Calculated properties

r2SCAN+U predicts that the (10-10) surface of Sr3LaAgMn2O9 (space group P321) has a specific surface energy of 1.34 J m-2.
r2SCAN gives the (210) MgAgAs-type LuNiSb surface (spin polarization neglected) a specific surface energy of 1.55 J m-2.
r2SCAN predicts that the (110) surface plane of CdP$_2$ (cadmium diphosphide) (space group I4$_1$22, no. 98) has a specific surface energy of 0.82 J m-2.
r2SCAN gives a (210)-oriented surface of Sc3HfTc2Al2 (space group Pn-3m, No. 224) a specific surface energy of 2.02 J m-2.
r2SCAN+rVV10 predicts that the (102) Zn$_2$AsI surface (space group I-42d, no. 122) has a specific surface energy of 0.53 J m-2.
r2SCAN+rVV10 gives the (311) LiMg$_6$ScO$_8$ surface (space group Fm-3m, no. 225) (remark: may be polar) a specific surface energy of 2.29 J m-2.
r2SCAN+rVV10 gives the (010) TiNb$_3$Te$_3$I$_5$ surface (space group Cm, no. 8) a specific surface energy of 0.49 J m-2.
r2SCAN predicts that the (10-11) surface plane of ScS (scandium monosulfide) (space group P-6m2, no. 187) has a specific surface energy of 0.89 J m-2.
r2SCAN+rVV10 gives the (010) BeSiS$_3$ surface (space group C222$_1$, no. 20) a specific surface energy of 0.47 J m-2.
r2SCAN gives the (010) KCo$_2$Al$_8$Si surface (space group Cmmm, no. 65) (spin polarization neglected) a specific surface energy of 1.20 J m-2.
r2SCAN+rVV10 gives the (0001) KPrSnTeSe$_2$ surface (space group P3m1, no. 156) a specific surface energy of 0.36 J m-2.
r2SCAN gives the (02-21) Ta$_3$N surface (space group R-3c, no. 167) a specific surface energy of 2.87 J m-2.
r2SCAN predicts that the (11-20) In$_3$SbO$_6$ surface (space group R-3, no. 148) (remark: perhaps lowered by a distortion) has a specific surface energy of 0.44 J m-2.
r2SCAN predicts that the (201) LaPd$_4$Ag surface (space group Cmmm, no. 65) has a specific surface energy of 1.22 J m-2.
r2SCAN+rVV10 predicts that the (211) surface plane of NF$_3$ (nitrogen trifluoride) (space group P2$_1$3, no. 198) (remark: perhaps lowered by a distortion) has a specific surface energy of 0.07 J m-2.
r2SCAN+rVV10 predicts that the (100) TiSeI surface (space group P2$_1$/c, no. 14) has a specific surface energy of 0.13 J m-2.
r2SCAN+rVV10 predicts that the (100) surface of CdZnAs4 (space group F222) has a specific surface energy of 0.78 J m-2.
r2SCAN gives the (001) CaPb$_5$ surface (space group P4/mmm, no. 123) a specific surface energy of 0.32 J m-2.
r2SCAN+rVV10 gives the (10-17) (As$_2$)(S$_6$)$_2$(As$_4$O$_6$)$_2$ surface (space group R-3m, no. 166) a specific surface energy of 0.05 J m-2.
r2SCAN predicts that the (010) Sr$_6$GeN$_2$Se surface (space group Pmn2$_1$, no. 31) has a specific surface energy of 0.59 J m-2.
r2SCAN predicts that the (111) V$_3$N surface (space group Cmc2$_1$, no. 36) has a specific surface energy of 2.29 J m-2.
r2SCAN+rVV10 gives the (103) surface of MgCdSn2P4 (space group I-4) (remark: may be polar) a specific surface energy of 0.96 J m-2.
r2SCAN gives the (001) In$_5$S$_7$ surface (space group C2/m, no. 12) a specific surface energy of 0.24 J m-2.
r2SCAN predicts that the (120) surface of Ag2PdPtS4 (space group Pbam) (remark: may be polar) has a specific surface energy of 0.62 J m-2.
r2SCAN gives the (010) Sr$_2$PbTiO$_6$ surface (space group P2$_1$/c, no. 14) (remark: may be polar) a specific surface energy of 1.52 J m-2.
r2SCAN gives the (100) surface of LaZn10Al (space group I41/amd) a specific surface energy of 1.10 J m-2.
r2SCAN gives the (110) Cu$_6$ZnAl surface (space group Fm-3m, no. 225) a specific surface energy of 1.72 J m-2.
r2SCAN gives the (114) Y$_2$Au$_6$Cd surface (space group I4/mmm, no. 139) a specific surface energy of 0.98 J m-2.
r2SCAN+rVV10 predicts that the (01-15) surface of NbTeI (space group R3m) (remark: may be polar) has a specific surface energy of 0.43 J m-2.
r2SCAN predicts that the (310) surface of GaAl4As5 (space group I-4) has a specific surface energy of 1.01 J m-2.
r2SCAN gives the (120) surface of InAlO3 (space group Pna21) a specific surface energy of 1.42 J m-2.
r2SCAN gives the (511) Be$_7$GeN$_6$ surface (space group C222, no. 21) (remark: may be polar) a specific surface energy of 1.91 J m-2.